Simulation summary

Calculations on a neutral O interstitial defect in Ba₆GaSb₂ in P31m, no. 157 (27-atom supercell) with r²SCAN yield a DOS near E_F (about ±0.4 eV) of 0.665 states/eV per atom.
Calculations on the (001) surface of LiTiSi2O6 in C2/c (9.9 Å film) with PBEsol yield a CBM depth below vacuum of 4.76 eV.
Calculations on Pb incorporated on the Bi sublattice in Pd₃AuBi₂Sb₆ in R3̄, no. 148 (1/8 substitution) with PBEsol yield a DOS near E_F (about ±0.4 eV) of 0.415 states/eV per atom.
Calculations on Bi substituting for Zn in Cu2ZnSnS4 in I-4 (1 in 4) with r²SCAN yield a unit-cell parameter a of 5.480 Å, a cell length c of 11.02 Å, a mean dopant–neighbour distance over the 4 closest atoms of 2.689 Å and a relative change in volume per atom of 4.370 %.
Calculations on ScV₂Ga₄ in I4/mmm, no. 139 with r²SCAN yield a DOS near E_F (about ±0.2 eV) of 0.457 states/eV per atom.
With HSE12, we obtain for a sheet of PbClI in P3m1, no. 156 (1 ML) (remark: doubtful) a CBM depth below vacuum of 3.45 eV.
With HISS, we obtain for the (11-20) surface of CdGa2HfO6 in P-3m1 (3.4 Å film) a calculated VBM–CBM gap of 4.89 eV.
Calculations on ScPt₂Si(010) surface in Cmcm, no. 63 (4.9 Å thick film) with PBEsol yield a surface energy of 1.98 J m-2.
Calculations on Eu₂OI₂ in Ibam, no. 72 with r²SCAN yield a calculated E_LUMO − E_HOMO of 0.022 eV.
Calculations on Ta₃Al₂(100) surface in P4/mbm, no. 127 (10.4 Å thick film) with HISS+SOC yield a workfunction of 4.27 eV.
Calculations on LaPdZn in Pnma, no. 62 with rev-vdW-DF2 yield a DOS near E_F (about ±0.4 eV) of 0.647 states/eV per atom.
With MACE-MPA-0 (machine-learned potential), we obtain for Mg₂Hg₄S₂Te₃Se in Cm, no. 8 an E_form of -0.49 eV per atom.
Calculations on ordered Zn₀.₁₂₅Cd₀.₈₇₅Se₀.₁₂₅Te₀.₈₇₅ in Pmm2, no. 25 with HSE06 (remark: doubtful) yield an extinction coefficient k at 589 nm of 0.231 and an extinction coefficient k at 193 nm of 1.868.
With LDA, we obtain for NiWP₂(101̄0) surface in P6₃/mmc, no. 194 (8.6 Å thick film) a DOS near E_F (about ±0.2 eV) of 0.588 states/eV per atom.
With PBEsol, we obtain for Sn incorporated on the Ga sublattice in NiGaAlO₄ in Imma, no. 74 (1/4 substitution) (remark: not the ground state; doubtful: the moment doesn't fit the electron count, so bands are partly filled on this k-mesh) a M_tot per cell of 7.25 μB and a maximum site-projected spin moment of 1.511 μB.
With LDA, we obtain for BaHg₂ in Imma, no. 74 a DOS near E_F (about ±0.4 eV) of 0.633 states/eV per atom.
With HSE06, we obtain for a neutral Mg-on-Sc antisite in MgY₂Sc in P4mm, no. 99 (32-atom simulation cell, with respect to the elemental phases) (remark: doubtful: it includes the strain energy of another functional's geometry) a defect formation energy of -0.02 eV.
Calculations on Cs₂BaI₄(010) surface in C2/m, no. 12 (10.1 Å thick film) with r²SCAN yield an average nearest-neighbor distance ⟨d_NN⟩ of 3.484 Å, a slab thickness between the outermost nuclei of 8.036 Å and a minimum atomic pair distance r_min of 3.297 Å.
Calculations on CsCrSe₂ in R3̄m, no. 166 with r²SCAN yield a volume of 26.4 Å^3/atom.
Calculations on Sc incorporated on the Ti sublattice in TiIrSi in Pnma, no. 62 (1/8 substitution) with PET-OMat-S (machine-learned potential) yield an energy of substitution of -0.27 eV.
With PBEsol, we obtain for In incorporated on the Sc sublattice (site 1 of 3) in Sc₅Ti₃N₈ in R3̄m, no. 166 (x_In = 20%) a DOS near E_F (about ±0.4 eV) of 0.267 states/eV per atom.
With r²SCAN, we obtain for a neutral C interstitial defect in ScCu₅Ga₇ in C2, no. 5 (26-atom supercell) a DOS near E_F (about ±0.4 eV) of 0.252 states/eV per atom.
Calculations on Ti₂WRh(110) surface in P4/mmm, no. 123 (4.4 Å thick film) with r²SCAN yield a DOS near E_F (about ±0.2 eV) of 1.358 states/eV per atom.
Calculations on a neutral Al interstitial in In₃Al₃PAs₅ in R3, no. 146 (24-atom simulation cell, with respect to the elemental phases) with r²SCAN+D3(BJ) (remark: doubtful: it includes the strain energy of another functional's geometry) yield a defect formation energy of 2.83 eV.